{"compound": "cubic AlBa3O", "space_group": "Pm-3m", "method": "r2SCAN", "volume per atom [A^3/atom]": 32.8}